compound, symmetry, case, experiment, theory, remark, electron effective mass m* [m₀]
Ca2BiNbO6, Amm2, on the lattice of Sr2BiNbO6, -, PBEsol, -, 1.04
Zn2STe, P-4m2, -, -, LDA, -, 0.09
GaAlN2, P3m1, -2.4% biaxial strain in the (0001) plane, -, PBE, -, 0.25
elpasolite Rb2NaYF6, Fm-3m, -, -, vdW-DF-cx, -, 0.51
thortveitite (Sc2Si2O7), C2/m, "+2% biaxial strain in the (001) plane, other dimensions held", -, PBE, -, 2.15
NbMo2ReS8, Imm2, -, -, GFN1-xTB (tight binding), doubtful, 3.61
HfMoO5, Pm, -, -, PBE, doubtful, 0.78
Sn2Ge2SeTe3, Cm, -, -, r2SCAN, -, 0.20
MnZnSSe, Cm, -, -, PBEsol, doubtful, 1.30
columbite TiO2, -, +2% uniaxial strain along [010], "unstrained TiO2 (anatase, I41/amd): electron mass 1 m_e (single crystal)", vdW-DF-cx, -, 1.94
BaSc2SnO6, R32, -, -, PBE, -, 0.40
Ba2ZrSnO6, P4/mmm, +1.2% biaxial strain in the (110) plane, -, PBEsol, -, 0.39